Calculated properties

* monoclinic AgPbF₈ (No. 10): r2SCAN density 5.43 g/cm³, energy above competing phases 53 meV/atom, cohesive energy 2.72 eV/atom
* tetragonal AgBiCr₄O₁₄ (No. 79): r2SCAN density 4.24 g/cm³, cohesive energy 4.54 eV/atom
* rhombohedral RbLiTeO₃ (No. 146): PBE density 3.25 g/cm³, energy above competing phases 50 meV/atom, cohesive energy 3.88 eV/atom
* tetragonal Sr₂TaMoO₆ (No. 87): r2SCAN density 6.99 g/cm³, cohesive energy 6.40 eV/atom
* HfCuGe (P63/mmc), no spin: r2SCAN density 11.00 g/cm³, cohesive energy 5.19 eV/atom, states at Fermi level 0.314 per eV per atom
* orthorhombic NaCuZrSe₃ (No. 63): PBE density 5.10 g/cm³, energy above competing phases 8 meV/atom, cohesive energy 4.18 eV/atom
* cubic CaPb₃N (No. 221): PBE density 8.33 g/cm³, energy above competing phases 613 meV/atom, cohesive energy 2.87 eV/atom, states at Fermi level 0.60 per eV per atom
* tetragonal yttrium chromate(V) (No. 88): r2SCAN density 4.84 g/cm³, energy above competing phases 9 meV/atom, cohesive energy 5.99 eV/atom, states at Fermi level 0.09 per eV per atom
* triclinic NaWSbO₆ (No. 1): r2SCAN density 6.47 g/cm³, cohesive energy 5.16 eV/atom
* Sr3La6Co2N9 (I4/mmm): PBE density 6.05 g/cm³, energy above competing phases -5 meV/atom, cohesive energy 5.35 eV/atom, states at Fermi level 0.26 per eV per atom
* BeFeF4 (I41/amd): r²SCAN+U density 3.74 g/cm³, energy above competing phases 38 meV/atom
* monoclinic CuMnO₂(OH)₂ (No. 6): r²SCAN+rVV10 density 4.85 g/cm³, energy above competing phases -10 meV/atom, cohesive energy 4.34 eV/atom
* orthorhombic RbMgPt₄ (No. 65): r2SCAN density 12.16 g/cm³, states at Fermi level 0.48 per eV per atom
* orthorhombic K₂Pd₃Se₄ (No. 69): r2SCAN density 5.07 g/cm³, energy above competing phases -44 meV/atom, cohesive energy 3.49 eV/atom
* monoclinic BeZnB₄C₄ (No. 6): r2SCAN density 3.13 g/cm³, energy above competing phases 84 meV/atom, cohesive energy 6.07 eV/atom
* BPO4 (Pc): PBE density 2.68 g/cm³, energy above competing phases 8 meV/atom, cohesive energy 5.98 eV/atom [experiment: BPO4 (high-cristobalite type, I-4): density = 2.802 g/cm³ (X-ray density)]
* tetragonal Li₂CaCO₄ (No. 121): r2SCAN density 3.02 g/cm³, energy above competing phases 105 meV/atom, cohesive energy 5.24 eV/atom
* tetragonal lanthanum oxyfluoride (No. 129): r2SCAN density 6.05 g/cm³, energy above competing phases 90 meV/atom, cohesive energy 6.61 eV/atom [experiment: LaOF (CaF2 type, Fm-3m): density = 6 g/cm³ (X-ray density from lattice constants, X-ray diffraction)]
* monoclinic iodine (No. 12): r²SCAN+D3 density 5.08 g/cm³, energy above competing phases 18 meV/atom, states at Fermi level 0.44 per eV per atom [experiment: I2 (Cmce): density = 4.94 g/cm³ (293 K, given as specific gravity)]
* monoclinic PbBiCuFe₂Se₆ (No. 8): r2SCAN density 6.46 g/cm³, energy above competing phases 37 meV/atom, cohesive energy 3.44 eV/atom
* rhombohedral BaH₃BO₄ (No. 146): r²SCAN+rVV10 density 3.87 g/cm³, energy above competing phases 52 meV/atom, cohesive energy 5.02 eV/atom
* triclinic AgZnF₅ (No. 2): r2SCAN density 4.65 g/cm³, energy above competing phases 9 meV/atom, cohesive energy 3.02 eV/atom
* tetragonal EuBi₂O₄Br (No. 123): PBE density 8.07 g/cm³, energy above competing phases -50 meV/atom, cohesive energy 4.38 eV/atom
* CrCl2 (Pnnm): r²SCAN+rVV10 density 3.07 g/cm³, energy above competing phases -32 meV/atom, cohesive energy 3.57 eV/atom [experiment: density = 2878 kg/m³ (298 K), cohesive energy = 3.58 eV per atom (heats of formation)]